H_O in low-density a-InGaZnO4 (5.53 g/cm³), charge 0, with H bonded to Ga at 1.73 Å, Zn at 1.78 Å, Zn at 2.24 Å, and 2.66 Å from the nearest O by r2SCAN (remark: a learned potential made the glass) => H Bader charge -0.45 e
a-SiO2 with a surface OH coverage of 4.1 per nm², reaction O-H* + Hf(NMe2)4 → O-Hf(NMe2)3* + HNMe2 (Hf(NMe2)4 = tetrakis(dimethylamido)hafnium) at a full inhibitor layer of 1,3-diisopropylimidazol-2-ylidene (bound by IiPr + H* → C9H17N2*; 0.7 per nm²), 1.45 nm² cell by optB88-vdW//r2SCAN+rVV10 (remark: not checked against measurements; one patch of a glass that a learned potential made; the slab has a lower form) => E(adsorbed products) − E(separated reactants) -2.46 eV, reaction energy to the fully separated products, referenced to the separated reactants -1.75 eV
bare Ru(0001) slab, reaction Hf(NMe2)4 → C8H23HfN4* + H* (by C-H scission; Hf(NMe2)4 = tetrakis(dimethylamido)hafnium) at a full inhibitor layer of hexafluoroacetylacetone (enol) (bound by Hhfac → C5HO2F6* + ½ H2; 2.5 per nm²), less one molecule per cell,, 1.57 nm² cell, gas at 10 Pa by transition-state theory on optB88-vdW//r2SCAN+rVV10 (remark: not checked against measurements; with estimated vibrations) => Arrhenius activation energy for reaction from the adsorbed state (250 °C) 0.20 eV, common logarithm of the forward reaction rate coefficient (per second, from the adsorbed state) at 250 °C 11.1, log kb (base 10, backward reaction, s⁻¹) at 250 °C 7.7, log10 of the reaction probability at 250 °C 0.0
Si(111) with one Cl bonded to every outermost Si atom, etch step (*Si)3SiCl + HF(g) → (*Si)2SiClF + *SiH (HF breaking the Si-Si back bond), 1.15 nm² cell by RPBE//r2SCAN+rVV10 (remark: not checked against measurements; other bonds change too) => ΔE from the separated reactants to the product 0.88 eV